Task: estimate the r2SCAN+rVV10 with HSE06 band edges result for a tungsten-on-molybdenum antisite defect (WMo) in ordered W₀.₅Mo₀.₅SeS (P-6m2, No. 187) (in the growth regime where the defect forms most readily).
Answer: charge-state 0 formation energy (E_F at the VB maximum) 0.02 eV

Task: estimate the r2SCAN+rVV10 result for the (10-11) surface plane of ordered BaTe₀.₅Se₀.₅ (R-3m, No. 166) (outermost layer half a layer of Se, subsurface Ba).
Answer: computed band gap at the surface 1.70 eV

Q: What does r2SCAN meta-GGA give for the (011) surface plane of Gd₃(BO₃)S₃ (P-1, No. 2) (outermost layer S, subsurface O, from the bulk band edges)?
A: The conduction band minimum below the vacuum level is 3.90 eV.

Q: What does r2SCAN meta-GGA give for the (10-11) surface of CuTi2S4 (R-3m) (ending in Ti over 2 S)?
A: The E_vac − E_F is 4.13 eV.

Q: What does HSE06 hybrid DFT give for a vacant selenium site (VSe) in YScO₂Se (P2₁/m, No. 11) (remark: further charges may be stable)?
A: The (2+/+) double donor level above the valence band is 1.70 eV, the (2+/+) double donor level below the conduction band is 1.54 eV, the (+/0) donor level above the valence band is 2.40 eV and the (+/0) donor level below the conduction band is 0.85 eV.

Task: estimate the r2SCAN+rVV10 result for SrGe₂I₆ (C2/m, No. 12).
Answer: computed E_g 2.49 eV

Q: What does r2SCAN meta-GGA give for the (0001) surface of LiHg3 (P63/mmc) (ending in LiHg3 over LiHg3)?
A: The outward relaxation of surface Li atoms relative to the slab center is -0.08 angstrom and the outward relaxation of surface Hg atoms relative to the slab center is 0.15 angstrom.

Task: estimate the HSE06 hybrid DFT result for a magnesium atom occupying a hafnium lattice site (MgHf) in o-hafnium oxide (Pca2₁, No. 29) (remark: the host may rearrange around Mg_Hf(0)).
Answer: (0/2−) transition level above the valence band 1.14 eV and (0/2−) transition level below the conduction band 4.95 eV

Task: estimate the r2SCAN meta-GGA result for the (011) surface plane of NdYbS₃ (Cmcm, No. 63) (outermost layer S, subsurface S, S and Nd₂Yb₂).
Answer: E_vac − E_F 6.31 eV

Task: estimate the r2SCAN meta-GGA result for the (010) surface plane of TiBi₂ (Fddd, No. 70) (outermost layer half a layer of Ti₂Bi₂, subsurface Bi).
Answer: mean of the two principal surface stresses (tension positive) 1.6 N/m

Task: estimate the HSE06 hybrid DFT result for the (010) surface plane of BaCaGaF₇ (P2/c, No. 13) (outermost layer half a layer of F, subsurface 2 F, from the bulk band edges).
Answer: ionization potential (IP) 10.20 eV

Task: estimate the r2SCAN meta-GGA result for a neutral Co vacancy in Co8PdS8 (Fm-3m) (Co-rich).
Answer: formation energy E_f 0.73 eV

Q: What does PBE0 give for the oxygen–carbon complex (ON–CN) in beta-silicon nitride (P6₃/m, No. 176)?
A: The complex binding energy for (C_N-O_N)[2+] formed from C_N[+] + O_N[+] (positive means attraction) is -0.51 eV, the complex binding energy for (C_N-O_N)[+] formed from C_N[0] + O_N[+] (positive means attraction) is -0.04 eV and the complex binding energy for (C_N-O_N)[0] formed from C_N[−] + O_N[+] (positive means attraction) is 0.81 eV.

Task: estimate the r2SCAN+rVV10 with HSE06 band edges result for a fluorine atom occupying a tellurium lattice site (FTe) in stannite Cu₂CdSnTe₄.
Answer: zero-phonon energy for hole capture at a centre of charge 0 0.54 eV, lattice relaxation energy for hole capture by the 0 charge state 0.32 eV, ⟨ħω⟩ (h⁺ capture, initial q = 0) 15 meV, lower bound on the HR factor for hole capture at charge 0 21.6 and classical hole capture barrier (q = 0) 0.04 eV

Q: What does r2SCAN+U give for the (001) surface plane of NiV₂Te₂O₁₀ (P-1, No. 2) (outermost layer O, subsurface O and V, from the bulk band edges)?
A: The conduction band minimum below the vacuum level is 4.37 eV.

Task: estimate the r2SCAN with HSE06 band edges result for a molybdenum atom occupying a vanadium lattice site (Mo_V) in Sr₅V₃O₁₂F (strontium fluorovanadate) (P6₃/m, No. 176).
Answer: zero-phonon energy for hole capture at a centre of charge 0 4.38 eV, lattice relaxation energy for hole capture by the 0 charge state 1.36 eV, ⟨ħω⟩ (h⁺ capture, initial q = 0) 71 meV, lower bound on the HR factor for hole capture at charge 0 19.1, classical hole capture barrier (q = 0) 1.69 eV and vertical emission energy for radiative hole capture by the 0 state 3.03 eV

Task: estimate the r2SCAN meta-GGA result for the (100) surface of perovskite MnVO3 (Pnma) (ending in 2 O over MnO).
Answer: mean of the two principal surface stresses (tension positive) 0.1 N/m

Q: What does r2SCAN meta-GGA give for Sc₅GeS₄ (I4/m, No. 87)?
A: The minimum Sc–Ge interatomic distance is 2.63 angstrom and the minimum Sc–S interatomic distance is 2.63 angstrom.

Task: estimate the r2SCAN+rVV10 with HSE06 band edges result for Se vacancy in Sr4Se3S (P4/mmm) (site 1c at 0.5 0.5 0) (remark: further charges may be stable).
Answer: number of unpaired spins in charge state +2 0.00, number of unpaired spins in charge state +1 1 and number of unpaired spins in charge state 0 0.00

Q: What does r2SCAN meta-GGA give for the (11-2) surface plane of Lu₅Ru₂O₁₂ (C2/m, No. 12) (outermost layer O, subsurface RuO₄)?
A: The outward relaxation of surface O atoms relative to the slab center is 0.00 angstrom.

Task: estimate the r2SCAN with HSE06 band edges result for Si on B's site in Al7BN8 (Cm) (in the growth that favours it most).
Answer: charge-state +1 formation energy (E_F at the VB maximum) -5.03 eV

Q: What does HSE06 hybrid DFT give for the (210) surface of K3AuO (Pm-3m) (ending in K2O over KAu, from the bulk band edges)?
A: The conduction band minimum below the vacuum level is 1.77 eV.

Task: estimate the r2SCAN meta-GGA result for the (0001) surface plane of CaHgPb (P6₃/mmc, No. 194) (outermost layer Ca, subsurface HgPb).
Answer: E_vac − E_F 2.34 eV

Task: estimate the r2SCAN+rVV10 with HSE06 band edges result for F on S's site in δ-GeS2 (I41/acd) (site 16d at 0 0.25 0.01, in the growth that favours it most).
Answer: formation energy (E_F = E_g/2) 1.27 eV